{"compound": "GaN (gallium nitride)", "system": "complex of Li replacing Ga and Sc replacing Ga (LiGa–ScGa), charge 0, spin 1, about Cs symmetry, nucleus: Ga with 4 N at 1.89 to 1.97 Å, 3.29 Å from the atom with the most spin, mean of 2 alike", "method": "r2SCAN on HSE06 geometries", "quadrupole coupling eQVzz/h of ⁶⁹Ga [MHz]": -13.6, "net spin on the atom (in its Voronoi cell) [electrons]": -0.001}